Simulation summary

PtSi4P4 in P1, triclinic, substitutional As on the P site (site 3 of 4), with 6.25% arsenic; HSE06 hybrid DFT (remark: doubtful: the cell isn't fully relaxed); calculated widest DOS gap near the Fermi level E_F: 0.396 eV; calculated E_LUMO − E_HOMO: 0.396 eV
KFeO2 in I-42d, tetragonal; evGW@r2SCAN; calculated widest DOS gap near the Fermi level E_F: 4.680 eV; calculated E_LUMO − E_HOMO: 4.680 eV
LuScCu2O2Se2 in P4mm, tetragonal, substitutional Sr on the Lu site, 1-in-4 replacement; HSE06 hybrid DFT; calculated widest DOS gap near the Fermi level E_F: 2.067 eV; calculated E_LUMO − E_HOMO: 0.000 eV
HfTi2GeO8 in Pmm2, orthorhombic, substitutional Si on the Ge site, 1-in-4 replacement; HSE06 hybrid DFT; calculated widest DOS gap near the Fermi level E_F: 3.374 eV; calculated E_LUMO − E_HOMO: 3.374 eV
Rb2KTlI4 in P2/m, monoclinic, neutral Tl vacancy defect, supercell size: 32 atoms; HSE06 hybrid DFT (remark: doubtful: the k-mesh, or the interpolation on it, may be too coarse); calculated widest DOS gap near the Fermi level E_F: 4.077 eV
Cd2HgZnS4 in I-4, tetragonal, neutral S self-interstitial, supercell size: 32 atoms; HISS; calculated widest DOS gap near the Fermi level E_F: 2.118 eV; calculated E_LUMO − E_HOMO: 2.118 eV
HfSnPt2S8 in P1; HSE06+D3(BJ); calculated widest DOS gap near the Fermi level E_F: 1.604 eV; calculated E_LUMO − E_HOMO: 1.604 eV
KYSiS4 in P21, monoclinic, substitutional Ga on the Si site, 1-in-4 replacement; mBEEF; calculated widest DOS gap near the Fermi level E_F: 3.213 eV; calculated E_LUMO − E_HOMO: 0.000 eV